Calculated properties

Calculations on Fe6CGe2 [P-62m] with r2SCAN yield a volume of 11 Å³ per atom.

With HSE06, we obtain for Lu2NiAl4Si2 [I4/mmm] (remark: doubtful: it includes the strain energy of another functional's geometry) a formation energy of -0.6 eV per atom.

With HSE06, we obtain for AgCu2GaTe4 [I-42m] (+1% (001) biaxial strain) a computed band gap of 0.0 eV.

Calculations on ordered Sc0.6Ga0.4N [I-4m2] with r2SCAN+rVV10 yield a formation energy of -1.4 eV per atom.

Calculations on NbWSe5 [P21/m] with rev-vdW-DF2 yield a volume of 22 Å³ per atom.

Calculations on Ni3AuCu2Sn2 [Amm2] with BEEF-vdW (remark: doubtful: it includes the strain energy of another functional's geometry) yield a formation energy of 0.0 eV per atom.

Calculations on MgLa2SiO6 [R-3] (ε_biax = -3.6% in the (0001) plane, all other strains zero) with PBEsol0 yield a computed smallest direct gap of 5.898 eV.

Calculations on FePt3Cd2 [P4/mmm] (at the lattice parameters of FePt3Zn2) with HSE12s yield a net magnetic moment of 0.7 μB per atom.